Calculated properties

formula	symmetry	functional	aa component of the lattice thermal conductivity tensor at 300 K (phonon Boltzmann equation, DFT-HSE06) [W/(m K)]	HSE06-BTE κ<sub>l</sub> ∥ b at 300 K [W/(m K)]	lattice thermal conductivity along the c axis at 300 K (BTE, HSE06) [W/(m K)]	Λ at κ<sub>cum</sub>/κ<sub>L</sub> = 0.5 (HSE06 phonon BTE, 300 K) [nm]	isotopically pure mean κ<sub>L</sub> at 300 K (HSE06, BTE) [W/(m K)]	HSE06-BTE ratio of four-phonon to total scattering for heat-conducting modes at T = 300 K [%]
Sr4SnN4	P-1	HSE06	2.89	2.48	2.41	27.2	2.65	7.9